Computed values

the gas-phase EI fragmentation pathway W(CO)2(N2) + e⁻ → [W(CO)(N2)]⁺ + CO + 2e⁻ was studied in B2GP-PLYP-D3(BJ)//ωB97X-D3(BJ) (remark: not checked against measurements), where its 0 K thermochemical threshold energy equals 9.82 eV.

the gas-phase dissociative ionization e⁻ + InMe(vinyl) → InMe + C2H3⁺ + 2 e⁻ was studied in B2GP-PLYP-D3(BJ)//ωB97X-D3(BJ) (remark: not checked against measurements), where its 0 K thermochemical threshold energy equals 9.99 eV.

Within B2GP-PLYP-D3(BJ)//ωB97X-D3(BJ), the gas-phase dissociative ionization e⁻ + Ga(hfac) → Ga + hfac⁺ (rearranged) + 2 e⁻ (hfac: hexafluoroacetylacetonato) (remark: not checked against measurements) is found to have a 0 K thermochemical threshold energy of 14.80 eV.

Within ωB97M-V//ωB97X-D3(BJ), the gas-phase ion-pair formation e⁻ + MoO2Cl2(NHMe2) → MoO2Cl2⁻ + HNMe2⁺ + e⁻ (remark: not checked against measurements) is found to have a 0 K thermochemical threshold energy of 6.34 eV.

Within ωB97M-V//ωB97X-D3(BJ), the gas-phase dissociative ionization e⁻ + MoCpH(CO) → MoCp(CO)⁺ + H + 2 e⁻ (remark: not checked against measurements) is found to have a 0 K thermochemical threshold energy of 9.11 eV.

Within ωB97M-V//ωB97X-D3(BJ), the gas-phase dissociative electron attachment e⁻ + ZrCpMe2 → ZrCpMe⁻ + CH3 (remark: not checked against measurements; a ground state's spin is unsure) is found to have a 0 K thermochemical threshold energy of 2.68 eV.

the gas-phase dissociative ionization e⁻ + ReO3(OMe) → ReO2(OMe)⁺ + O + 2 e⁻ was studied in CCSD(T)//ωB97X-D3(BJ) (remark: not checked against measurements; some of this molecule's thresholds have a large triples correction), where its 0 K thermochemical threshold energy equals 14.86 eV.

Within PBE0-D3(BJ)//ωB97X-D3(BJ), the electron-induced cleavage of a free AlF2(NH2) molecule into neutral AlF2, the NH2⁺ fragment ion and 2 outgoing electrons (remark: not checked against measurements) is found to have a 0 K thermochemical threshold energy of 15.50 eV.

the gas-phase dissociative ionization e⁻ + Co(allyl)(CO)3 → Co(CO)3 + allyl⁺ + 2 e⁻ was studied in r2SCAN-D4//ωB97X-D3(BJ) (remark: not checked against measurements; the double hybrid and the other functionals disagree), where its 0 K thermochemical threshold energy equals 10.70 eV.

Within B2GP-PLYP-D3(BJ)//ωB97X-D3(BJ), the electron-induced heterolytic cleavage MoH2F4 → MoH2F3⁺ + F⁻ with isomerization of the cation in the gas phase (remark: not checked against measurements) is found to have a 0 K thermochemical threshold energy of 9.05 eV.

Within r2SCAN-D4//ωB97X-D3(BJ), the gas-phase dissociative electron attachment e⁻ + Ir(OMe)2 → Ir(OMe) + OCH3⁻ (remark: not checked against measurements; a ground state's spin is unsure) is found to have a 0 K thermochemical threshold energy of 2.22 eV.

Within PBE0-D3(BJ)//ωB97X-D3(BJ), the gas-phase dissociative ionization e⁻ + TaEt → Ta + C2H5⁺ + 2 e⁻ (remark: not checked against measurements; an atom's spin-orbit lowering may be too small) is found to have a 0 K thermochemical threshold energy of 10.50 eV.

the gas-phase dissociative ionization e⁻ + 1-C4H8 → CH3CHCHCH2⁺ + H + 2 e⁻ (parent molecule: 1-butene) was studied in B2GP-PLYP-D3(BJ)//ωB97X-D3(BJ) (remark: this method's mean absolute error is over its lab check's limit), where its 0 K thermochemical threshold energy equals 10.78 eV.

the gas-phase dissociative ionization e⁻ + Mo(acac)2 → Mo(acac)⁺ + acac + 2 e⁻ (acac: acetylacetonato) was studied in PBE0-D3(BJ)//ωB97X-D3(BJ) (remark: not checked against measurements), where its 0 K thermochemical threshold energy equals 10.76 eV.

the gas-phase ion-pair dissociation e⁻ + GeCl3 → GeCl2⁺ + Cl⁻ + e⁻ was studied in ωB97M-V//ωB97X-D3(BJ) (remark: not checked against measurements), where its 0 K thermochemical threshold energy equals 8.43 eV.

Within ωB97M-V//ωB97X-D3(BJ), the gas-phase dissociative electron attachment e⁻ + CF3CF2CH3 → C2F5 + CH3⁻ (parent molecule: 1,1,1,2,2-pentafluoropropane) (remark: not checked against measurements) is found to have a 0 K thermochemical threshold energy of 4.22 eV.

dissociative electron capture by Rh(NO) to form Rh + NO⁻ in the gas phase was studied in r2SCAN-D4//ωB97X-D3(BJ) (remark: not checked against measurements; a ground state's spin is unsure; an atom's spin-orbit lowering may be too small), where its 0 K thermochemical threshold energy equals 2.65 eV.

the gas-phase dissociative electron attachment e⁻ + InBr3(py) → InBr3⁻ + pyridine (py: pyridine) was studied in PBE0-D3(BJ)//ωB97X-D3(BJ) (remark: not checked against measurements), where its 0 K thermochemical threshold energy equals -1.14 eV.

dissociative electron attachment to gas-phase TaCl2I yielding I⁻ and TaCl2 was studied in CCSD(T)//ωB97X-D3(BJ) (remark: not checked against measurements; a ground state's spin is unsure), where its 0 K thermochemical threshold energy equals 0.29 eV.

the gas-phase dissociative ionization e⁻ + AsO2 → AsO⁺ + O + 2 e⁻ was studied in PBE0-D3(BJ)//ωB97X-D3(BJ) (remark: not checked against measurements), where its 0 K thermochemical threshold energy equals 12.10 eV.

Within ωB97M-V//ωB97X-D3(BJ), the gas-phase ion-pair formation e⁻ + Hnacnac → CH3NC(CH3)CHC(CH3)NH⁺ (rearranged) + CH3⁻ + e⁻ (parent molecule: N,N'-dimethyl-2,4-pentanediimine (enamine)) (remark: not checked against measurements) is found to have a 0 K thermochemical threshold energy of 7.74 eV.

the gas-phase ion-pair formation e⁻ + SiMe3(tBu) → SiMe3⁻ + tBu⁺ + e⁻ was studied in B2GP-PLYP-D3(BJ)//ωB97X-D3(BJ) (remark: not checked against measurements), where its 0 K thermochemical threshold energy equals 9.41 eV.

Within CCSD(T)//ωB97X-D3(BJ), the gas-phase ion-pair formation e⁻ + Se(iPr) → Se⁻ + iPr⁺ + e⁻ (remark: not checked against measurements) is found to have a 0 K thermochemical threshold energy of 7.99 eV.

electron-impact cracking of RhHF2 gas to RhF2⁺ + H + 2e⁻ was studied in CCSD(T)//ωB97X-D3(BJ) (remark: not checked against measurements), where its 0 K thermochemical threshold energy equals 12.93 eV.

the gas-phase electron-impact dissociative ionization HCNH + e⁻ → H⁺ + HCN + 2e⁻ (parent molecule: iminomethyl radical) was studied in ωB97M-V//ωB97X-D3(BJ) (remark: not checked against measurements), where its 0 K thermochemical threshold energy equals 14.24 eV.

the gas-phase dissociative ionization e⁻ + Nb(NtBu)Cl3 → NbCl3 + NtBu⁺ (rearranged) + 2 e⁻ was studied in r2SCAN-D4//ωB97X-D3(BJ) (remark: not checked against measurements; the double hybrid and the other functionals disagree), where its 0 K thermochemical threshold energy equals 11.47 eV.

the gas-phase dissociative ionization e⁻ + Nb(NtBu)F → NbF⁺ + NtBu + 2 e⁻ was studied in ωB97M-V//ωB97X-D3(BJ) (remark: not checked against measurements), where its 0 K thermochemical threshold energy equals 12.42 eV.

Within ωB97M-V//ωB97X-D3(BJ), the gas-phase dissociative electron attachment e⁻ + InMe3(OH2) → InMe2(OH2)⁻ (as loosely held pieces) + CH3 (remark: not checked against measurements) is found to have a 0 K thermochemical threshold energy of 1.49 eV.

Within B2GP-PLYP-D3(BJ)//ωB97X-D3(BJ), the gas-phase electron-impact dissociative ionization COF2 + e⁻ → F⁺ + FCO + 2e⁻ (remark: not checked against measurements) is found to have a 0 K thermochemical threshold energy of 22.47 eV.

the gas-phase electron-impact dissociative ionization RuF6 + e⁻ → F⁺ + RuF5 + 2e⁻ was studied in B2GP-PLYP-D3(BJ)//ωB97X-D3(BJ) (remark: not checked against measurements), where its 0 K thermochemical threshold energy equals 19.32 eV.

Within ωB97M-V//ωB97X-D3(BJ), the gas-phase dissociative electron attachment e⁻ + AlMe(OEt) → Al(OEt) + CH3⁻ (remark: not checked against measurements) is found to have a 0 K thermochemical threshold energy of 1.19 eV.

Within B2GP-PLYP-D3(BJ)//ωB97X-D3(BJ), the gas-phase ion-pair formation e⁻ + Ru(Me-amd) → Ru⁺ + Me-amd⁻ + e⁻ (Me-amd: N,N'-dimethylacetamidinato) (remark: not checked against measurements; a ground state's spin is unsure; an atom's spin-orbit lowering may be too small) is found to have a 0 K thermochemical threshold energy of 8.34 eV.